optB88-vdW//rev-vdW-DF2 gives the reaction Ru(CH2CHCHCH2)(PhEt)* → Ru(CH2CHCHCH)(PhEt)* + H* on Ru(10-15) precovered with 5.9 O per nm² (1.69 nm² cell, PhEt: ethylbenzene) (remark: the same calculation in rev-vdW-DF2 missed its lab check on clean surfaces' barriers; the layer rearranges into a higher form than its reference, and a lower one may exist; the search may have missed a lower arrangement of the layer) an intrinsic activation energy of the surface step, from the adsorbed reactant of 0.70 eV and an E$_{a}$,app (from the gas-phase reactant) of -2.27 eV.
optB88-vdW//rev-vdW-DF2 gives CH3CH(CH3)NC(C)NCH(CH3)CH3* dissociation into CH3CH(CH3)NCC* and CH3CH(CH3)N* on the Co/Si-terminated CoSi2(110) surface (remark: the same calculation in rev-vdW-DF2 missed its lab check) an intrinsic activation energy of the surface step, from the adsorbed reactant of 0.68 eV.
optB88-vdW//rev-vdW-DF2 gives the reaction CH3OH* → CH3* + OH* on Ir(211) precovered with 1.6 acac per nm² (1.82 nm² cell, acac: acetylacetonate) (remark: the same calculation in rev-vdW-DF2 missed its lab check on clean surfaces' barriers; the layer has a lower arrangement that the search missed; the barrier may be too high, as the path starts above the reactants' lowest state; the search may have missed a lower arrangement of the layer) an intrinsic activation energy of the surface step, from the adsorbed reactant of 1.79 eV, a reverse barrier referenced to the products adsorbed separately of 2.58 eV and an E$_{a}$,app (from the gas-phase reactant) of 0.68 eV.
rev-vdW-DF2 predicts that the elementary step cyclo[CCHCHCHCH]* ⟶ CHCHCHCCH* on the Al-terminated (100) facet of NiAl (remark: this method missed its lab check) has an intrinsic activation energy of the surface step, from the adsorbed reactant of 1.48 eV.
optB88-vdW//rev-vdW-DF2 gives *AlH$_{2}$F → *AlH$_{2}$ + *F on the Al/Ru-terminated RuAl(110) facet (remark: the same calculation in rev-vdW-DF2 missed its lab check; the top lies below the separated reactants or products) an intrinsic activation energy of the surface step, from the adsorbed reactant of 1.39 eV and an E$_{a}$,app (from the gas-phase reactant) of -2.21 eV.
r²SCAN+rVV10//rev-vdW-DF2 predicts that the reaction CH3OH* → CH2OH* + H* on Mo(321) precovered with 1.8 acac per nm² (1.67 nm² cell, acac: acetylacetonate) (remark: the same calculation in rev-vdW-DF2 missed its lab check on clean surfaces' barriers; the layer has a lower arrangement that the search missed) has an intrinsic activation energy of the surface step, from the adsorbed reactant of 0.74 eV and a reverse barrier referenced to the products adsorbed separately of 1.58 eV.
rev-vdW-DF2 gives CH$_{4}$(ads) → CH$_{3}$(ads) + H(ads) on Al-terminated Ni$_{2}$Al$_{3}$(10$\bar{1}$1) (remark: this method missed its lab check) an intrinsic activation energy of the surface step, from the adsorbed reactant of 1.09 eV and an E$_{a}$,app (from the gas-phase reactant) of 0.95 eV.
r²SCAN+rVV10//rev-vdW-DF2 gives the elementary step SiCH3* → CH3* + Si* on the Al/Cu-terminated θ-CuAl2(101) surface (remark: the same calculation in rev-vdW-DF2 missed its lab check) an intrinsic activation energy of the surface step, from the adsorbed reactant of 1.01 eV.
optB88-vdW//rev-vdW-DF2 gives O$_{2}$(ads) → 2 O(ads) on the Rh(211) surface with a preadsorbed MeCp coverage of 1.7 nm⁻² (1.78 nm² cell) (remark: the same calculation in rev-vdW-DF2 missed its lab check on clean surfaces' barriers; the layer rearranges into a lower form than its reference; it may split as it lands; the layer has a lower arrangement that the search missed; counts from the reactant's rearranged layer; the top may be too high, as its layer is in a higher form than the reactant's) an intrinsic activation energy of the surface step, from the adsorbed reactant of 0.16 eV.